First-principles data

Within r2SCAN meta-GGA, YTh₂GeSi₄ [Amm2, orthorhombic] is found to have a volume per atom of 21.7 Å³/atom.